{"formula": "ZnO(0001) (wurtzite, hydroxylated, 5.6 bridging OH/nm²)", "case": "surface Zn atom (bonded to 4 O, and to F of the adsorbate; 1.0 Å below the adsorbate-free surface's top heavy atom) beside reacted NF3 (split into NO (with O from the slab, on O) and 3 × F (on Zn)), coverage = 0.92/nm2", "xc": "HSE06 ΔSCF on r2SCAN+rVV10 geometries", "remark": "its lab check passed, but had no case like this; the slab has an unscreened polarization field; the slab's own field lowers the top's lines by roughly 0.2 eV against the substrate's; its calibration, in a metal, may not carry over; other products may be lower", "core-level Zn 2p3/2 binding energy (from the vacuum level of the adsorbate-free surface, calibrated to one measured line) [eV]": 1024.11}